Task: estimate the r2SCAN meta-GGA result for NiIrCu₂ (C2/m).
Answer: quadrupole coupling size (Ir) 127 MHz and highest NQR line (Ir) 68.6 MHz

Task: estimate the r2SCAN meta-GGA result for Mg₅Pd₂Au (Pbam).
Answer: quadrupole coupling size (Au) 28.7 MHz and highest NQR line (Au) 14.6 MHz

Task: estimate the r2SCAN meta-GGA result for Mg4Ir (I4/m).
Answer: quadrupole coupling size (Ir) 89.5 MHz and highest NQR line (Ir) 44.8 MHz

Task: estimate the r2SCAN meta-GGA result for Hf3NiIr2Zn2Al (Amm2).
Answer: quadrupole coupling size (Ir) 623 MHz and highest NQR line (Ir) 312 MHz